First-principles data

We ran r²SCAN+rVV10 on Fr<sub>2</sub>CuVS<sub>4</sub> in Fddd, no. 70 and found that its vanadium electric field gradient (V<sub>zz</sub>) is -1.19 ×10²¹ V/m², its electric field gradient asymmetry η at the vanadium nucleus is 0.82, its V quadrupolar coupling constant C<sub>Q</sub> (absolute value) is 1.49 MHz, its maximum vanadium nuclear quadrupole resonance (NQR) frequency is 0.297 MHz, its sulfur electric field gradient (V<sub>zz</sub>) is -3.39 ×10²¹ V/m² and its electric field gradient asymmetry η at the sulfur nucleus is 0.82.
We ran r2SCAN on ScHf5N5 in C2/m and found that its reflectivity for light of wavelength 450 nm is 48 %, its reflectivity for light of wavelength 550 nm is 56 %, its reflectivity for light of wavelength 633 nm is 60 % and its reflectivity for light of wavelength 650 nm is 60 %.
When La4CuAg in P4/mmm is calculated with r2SCAN, the net spin moment is 0.42 μB/atom.
We ran r²SCAN + spin-orbit coupling on RbAuPo in Pmma, no. 51 and found that its valence-band spin splitting is 0.00 meV, its linear spin-splitting coefficient for holes is 0.00 eV Å, its conduction-band spin splitting is 0.00 meV and its spin-splitting parameter α of the conduction band is 0.00 eV Å.
We ran r2SCAN on CsLi<sub>2</sub>BS<sub>3</sub> in Pnma, no. 62 and found that its C11 is 32.0 GPa, its C12 is 14.3 GPa, its C13 is 23.1 GPa, its C22 is 38.4 GPa, its C23 is 13.7 GPa and its C33 is 45.9 GPa.
We ran r2SCAN on Hf6BSb2 in P-62m and found that its Sb quadrupolar coupling constant C<sub>Q</sub> (absolute value) is 20.4 MHz and its maximum antimony nuclear quadrupole resonance (NQR) frequency is 6.13 MHz.
We ran r²SCAN+U on monoclinic La₂NiRuO₆ in P2₁/c, #14 and found that its mean atomic spin moment of nickel including its induced spin density is 2 Bohr magnetons and its mean atomic spin moment of ruthenium including its induced spin density is 2 Bohr magnetons.
When Li2ZnSiTe4 in I-4 is calculated with r²SCAN+rVV10, the density of states effective mass for electrons is 0.77 mₑ, the N<sub>c</sub> at 300 K is 1.7e+19 cm^-3, the energy difference between the first and second conduction bands is 0.83 eV, the effective mass of holes is 0.61 mₑ, the hole DOS effective mass is 0.60 mₑ and the effective valence band density of states (300 K) is 1.2e+19 cm^-3.
We ran r2SCAN on Nb<sub>6</sub>WGa in Pm-3, no. 200 and found that its DOS at the Fermi level (SOC included) is 0.67 per eV per atom.
We ran r²SCAN+rVV10 on PSe in C2/m and found that its mean P Bader volume is 20.5 Å³ and its mean Se Bader volume is 29.6 Å³.
When Sc<sub>3</sub>Ge<sub>2</sub> in P4/mbm, no. 127 is calculated with r2SCAN, the reflectivity for light of wavelength 450 nm is 44 %, the reflectivity for light of wavelength 550 nm is 49 %, the reflectivity for light of wavelength 633 nm is 48 % and the reflectivity for light of wavelength 650 nm is 48 %.
When CsCeSeS in P-6m2, no. 187 is calculated with r²SCAN+rVV10, the 5p-projected electron count per Cs site in the occupied bands is 6.0, the mean energy of the filled cesium 5p states measured from the valence band edge is -9.53 eV, the 5d-projected electron count per Ce site in the occupied bands is 1.7, the 4f-projected electron count per Ce site in the occupied bands is 1.2, the mean energy of the filled cerium 4f states measured from the valence band edge is -0.27 eV and the 4p-projected electron count per Se site in the occupied bands is 4.8.
We ran r2SCAN on HfPd<sub>9</sub>Sn<sub>2</sub> in P4/mmm, no. 123 and found that its 5p-projected electron count per Sn site in the occupied bands is 2.4 and its E<sub>F</sub>-referenced center of mass of the occupied Sn 5p partial DOS is -4.41 eV.
We ran r²SCAN+rVV10 on LaZrTe<sub>3</sub> in C2/m, no. 12 and found that its C46 is -1.7 GPa.
When AuIn<sub>2</sub>Te<sub>4</sub> in P3m1, no. 156 is calculated with r²SCAN+rVV10, the Im ε<sub>inter</sub> at ħω = 3 eV is 12 and the Im ε<sub>inter</sub> at ħω = 5 eV is 11.
We ran r²SCAN+rVV10 on RbErZnS<sub>3</sub> in Cmcm, no. 63 and found that its formation energy is -1.78 eV/atom.
When Cs2TlHCl6 in I4mm is calculated with r²SCAN+rVV10, the 5p-projected electron count per Cs site in the occupied bands is 6.0, the mean energy of the filled cesium 5p states measured from the valence band edge is -5.94 eV, the 6s-projected electron count per Tl site in the occupied bands is 1.0, the mean energy of the filled thallium 6s states measured from the valence band edge is -5.72 eV, the 6p-projected electron count per Tl site in the occupied bands is 1.4 and the 1s-projected electron count per H site in the occupied bands is 0.4.
When barium orthogermanate (Ba<sub>2</sub>GeO<sub>4</sub>) in Pna2<sub>1</sub>, no. 33 is calculated with r2SCAN, the m<sub>h</sub>* along b is 12 mₑ, the hole effective mass along [100] is 13 mₑ and the hole effective mass along [001] is 24 mₑ.
When Rh<sub>4</sub>B<sub>3</sub> in R-3m, no. 166 is calculated with r2SCAN, the formation energy is -0.40 eV/atom.
When TbRhSb in Pnma, no. 62 is calculated with r2SCAN, the σ<sub>abs</sub>/V for a small spherical nanoparticle in water at λ = 400–700 nm is 14 μm²/μm³ and the σ<sub>abs</sub>/V for a small spherical nanoparticle in water at λ = 700–1350 nm is 8.1 μm²/μm³.
We ran r2SCAN on CaRhZn<sub>4</sub> in Pmma, no. 51 and found that its colour parameter L* is 85, its a* (CIELAB colour) is -2, its CIELAB b* (+ yellow, − blue) is 15 and its colour coordinate C* (CIELAB) is 15.
When Sr<sub>12</sub>Zn<sub>6</sub>Al in Im-3, no. 204 is calculated with r2SCAN, the average net Bader charge per Sr atom is 1.11 e, the average net Bader charge per Zn atom is -1.57 e and the average net Bader charge per Al atom is -2.85 e.
We ran r²SCAN shifted to the HSE06 gap on Sr<sub>2</sub>ScSbO<sub>6</sub> in I4/m, no. 87 and found that its zero-frequency electronic refractive index is 1.90, its electronic contribution to the dielectric constant is 3.60, its RI at 589 nm is 1.93, its static electronic birefringence is 0.014, its birefringence (λ = 589 nm) is 0.015 and its Abbe number (ν<sub>d</sub>) is 47.
We ran GW (G0W0@r²SCAN) on Ca<sub>6</sub>GaN<sub>5</sub> in P6<sub>3</sub>/mcm, no. 193 and found that its calculated bandgap is 1.77 eV.
We ran r²SCAN+rVV10 on K<sub>3</sub>CeSn<sub>2</sub>Se<sub>6</sub> in C2/m, no. 12 and found that its E<sub>F</sub>-referenced center of mass of the occupied Sn 5s partial DOS is -5.71 eV, its 5p-projected electron count per Sn site in the occupied bands is 1.8, its 4p-projected electron count per Se site in the occupied bands is 4.7 and its E<sub>F</sub>-referenced center of mass of the occupied Se 4p partial DOS is -2.30 eV.
When Hf2TaMn3 in P63/mmc is calculated with r2SCAN, the hafnium electric field gradient (V<sub>zz</sub>) is 3.94 ×10²¹ V/m², the electric field gradient asymmetry η at the hafnium nucleus is 0.18, the Hf quadrupolar coupling constant C<sub>Q</sub> (absolute value) is 321 MHz, the maximum hafnium nuclear quadrupole resonance (NQR) frequency is 68.5 MHz, the tantalum electric field gradient (V<sub>zz</sub>) is -11.6 ×10²¹ V/m² and the electric field gradient asymmetry η at the tantalum nucleus is 0.41.
When C<sub>9</sub>H<sub>5</sub>ClN<sub>2</sub>OS in P-1, no. 2 is calculated with r²SCAN+rVV10 shifted to the HSE06 gap, the n (λ = 589 nm, E at 39° to a) is 1.63, the refractive index n at 32° from [010] (λ = 589 nm) is 1.91 and the n (λ = 589 nm, E at 53° to a) is 2.13.
When RuTa<sub>3</sub>S<sub>8</sub> in Imm2, no. 44 is calculated with r²SCAN+rVV10, the calculated bandgap is 0.00 eV.
We ran r²SCAN + spin-orbit coupling on CuScS<sub>2</sub> in C2/m, no. 12 and found that its valence-band spin splitting is 0.00 meV, its linear spin-splitting coefficient for holes is 0.00 eV Å, its conduction-band spin splitting is 0.00 meV and its spin-splitting parameter α of the conduction band is 0.00 eV Å.
When CuCr<sub>2</sub>PuO<sub>8</sub> in Cmmm, no. 65 is calculated with r²SCAN+U, the Im ε<sub>inter</sub> at ħω = 3 eV is 5.7 and the Im ε<sub>inter</sub> at ħω = 5 eV is 4.9.
When BaBiAsO<sub>6</sub> in P312, no. 149 is calculated with r²SCAN + spin-orbit coupling, the valence-band spin splitting is 4 meV and the conduction-band spin splitting is 0.00 meV.
We ran r2SCAN on FrReF<sub>6</sub> in R-3m, no. 166 and found that its electron effective mass m* is 15.00 mₑ.